Simulation summary

DFT (r2SCAN) gives PbPd$_{2}$Pr$_{2}$ (P4/mbm) a stiffness coefficient c$_{11}$ of 115 GPa, a stiffness coefficient c$_{12}$ of 59.6 GPa, a stiffness coefficient c$_{13}$ of 67.0 GPa, a stiffness coefficient c$_{33}$ of 107 GPa, a stiffness coefficient c$_{44}$ of 33.2 GPa and a stiffness coefficient c$_{66}$ of 32.9 GPa.